First-principles data

We ran HSE06 ΔSCF on r²SCAN geometries on an In atom (neighbours O at 2.12, 2.13, 2.16, 2.22 and 2.54 Å; H at 2.03 Å; nearest metal Zn at 3.00 Å; 2.03 Å from the defect) at an O vacancy holding one H (charge +1; as H on metal; the missing O was bonded to 3 In; nearest metals In at 2.0 Å, In at 2.2 Å, In at 2.3 Å, Ga at 3.2 Å and Zn at 3.6 Å) in a-InGaZnO4 at a low density of 4.75 g/cm³ (remark: not checked against measurements; a learned potential made the glass; without the cell's charged background, about 0.2 eV higher per unit of positive charge) and found that its In 3d chemical shift in binding energy, referenced to the average of all In sites in the defect-free film is 0.49 eV.